a GeHfO₃(112̄0) slab (space group R3m) (slab thickness = 8.6 Å) was studied in r²SCAN, where its electron affinity χ equals 2.64 eV.
Within MACE-MPA-0 (machine-learned potential), Pb at the Ti position (PbTi) in Au₄Ti (space group C2/m) (1 of 6 replaced) is found to have a substitution energy of 1.83 eV.
Within GGA-PBEsol, AlIn₂Te₄ (space group I4̄2m) is found to have a volume per atom of 33.9 Å3/atom.
Se substituting for S (site 3 of 3) in Zr2SnS6 (space group P-3m1) (1 in 24) was studied in HSE06+D3, where its computed largest spacing between adjacent energy levels near the Fermi level equals 1.676 eV and its computed energy separation between the highest filled and lowest empty states equals 1.676 eV.
ordered HfTaTe₀.₅Se₀.₅ (space group Imma) was studied in r²SCAN+D3(BJ), where its ρ equals 11.74 g/cm³, its average nearest-neighbor distance equals 2.779 Å, its cell length a equals 4.989 Å, its lattice constant b equals 4.994 Å, its lattice constant c equals 21.01 Å and its mean Se–neighbor distance (5 nearest neighbors) equals 2.725 Å.
A neutral Mg-site vacancy (VMg) (site 2 of 5) in Mg₁₅Si (space group P6̄m2) (48-atom supercell) was studied in LDA, where its electronic DOS in a window of about ±0.4 eV centered on the Fermi energy equals 0.404 states/eV per atom.
Nb3Ru (space group Pm-3n) was studied in AM05, where its electronic DOS in a window of about ±0.4 eV centered on the Fermi energy equals 0.766 states/eV per atom.
Within HSE, the (001) surface of BaTiS4 (space group C2/c) (8.3 Å film) is found to have an average nearest-neighbor distance of 2.307 Å, a distance between the top and bottom atomic planes of the slab of 7.390 Å and a minimum atomic pair distance r_min of 2.068 Å.
Within r²SCAN, Ga substituting for Al (next to 5 Al) in BaRhAl6 (space group P4/mmm) (1 in 24) is found to have a substitution energy of -0.55 eV.
Within LDA, a sheet of Hf5S8Se2 (space group C2/m) (1 layer) is found to have an electron affinity χ of 5.34 eV.
an AlScGe(100) slab (space group C2/m) (slab thickness = 4.1 Å) was studied in r²SCAN, where its work function Φ equals 3.58 eV.
Within HSE, a strontium metavanadate(001) slab (space group C2/c) (slab thickness = 5.6 Å) is found to have a computed minimum direct band gap of 4.303 eV.
ordered In₀.₂Ga₀.₈Sb (space group Imm2) was studied in MGGAC (remark: doubtful), where its refractive index n (λ = 589 nm) equals 4.171 and its Im(ñ) at 589 nm equals 0.296.
Within GGA-PBEsol, Y2Pt2In (space group P4/mbm) is found to have an incompressibility of 109 GPa.
a Bi₂MgO₆(001) slab (space group P4₂/mnm) (slab thickness = 14.7 Å) was studied in HSE, where its computed minimum direct band gap equals 1.666 eV. Measurements on bulk Bi2MgO6 (P42/mnm) find an optical gap of 1.61 eV (diffuse reflectance).
Au4InSn2Sb (space group Pmm2) was studied in GGA-PBEsol, where its volume per atom equals 21.4 Å3/atom.